Computed values

ordered Ba$_{0.5}$Sr$_{0.5}$ReO$_{3}$ [No. 123] by r2SCAN => V/N 12.9 Å³ per atom
Lu$_{3}$InO$_{6}$ [No. 12] by HSE06 => formation energy from the elements -3.10 eV per atom
PbAlF$_{5}$ [No. 129] by r2SCAN+rVV10 => V/N 11.6 Å³ per atom
Ca$_{3}$PdIn$_{3}$Ga$_{2}$ [No. 189], element: H by r2SCAN => theoretical bandgap of the H-filled structure 0.00 eV